formula	space group	case	method	remark	result
BaSe2S	P-421m	-	SevenNet-l3i5 (machine-learned potential)	-	ΔE_f -1.01 eV per atom
PtLi4O4	I4/m, No. 87	-	HSE06 hybrid DFT	doubtful: it relaxed to a cell whose proportions differ from the given one's by over 8%	calculated band gap E_g 0.75 eV
Sn2Te5	C2/m, No. 12	-	SevenNet-l3i5 (machine-learned potential)	-	bulk modulus B_0 19 GPa
AgAu5	P4/mmm, No. 123	N_i (q = 0), Ag-rich case, periodic cell with 24 atoms	r2SCAN meta-GGA	-	E_f 4.01 eV
Ti3VCo4	P4/mmm	-	GGA-PBEsol	-	volume per atom 12.4 Å³/atom
Zn4Au3MgBa2	P-4m2, No. 115	Ag_Mg, 1 in every 4 substituted	GGA-PBEsol	-	DOS within ~0.4 eV of E_F 0.507 states/eV per atom
Pt3IrSb8	R-3, No. 148	Vac_Pt (q = 0), 24-atom supercell	GGA-PBEsol	-	DOS within ~0.4 eV of E_F 0.422 states/eV per atom
RbGeBr2I	P2_1/m, No. 11	I_Ge (q = 0), 30-atom supercell, referenced to the pure elements	PET-OMat-S (machine-learned potential)	-	E_f 1.26 eV
(110) Al2ZnSc3 surface	P4/mmm, No. 123	thickness t = 9.3 Å	r2SCAN meta-GGA	doubtful: the cells may differ in a second way, such as a distortion that only some of them made, so their differences needn't come from the stated change	surface energy γ 1.40 J/m²
Ge6S3SeTe2	P1, No. 1	As_Te (site 1 of 2), 1 in every 4 substituted	OFR2	-	calculated HOMO-LUMO gap 0.000 eV
Fe2Ni	Cmcm	-	GGA-PBEsol	-	DOS within ~0.2 eV of E_F 0.897 states/eV per atom; spin polarization near E_F -14.27 %; largest local magnetic moment (spin contribution) 2.439 Bohr magnetons
(11-20) ordered Mg0.25Cd0.75S0.25Te0.75 surface	P3m1, No. 156	thickness t = 8.9 Å	HSE06 hybrid DFT	-	calculated band gap E_g 2.56 eV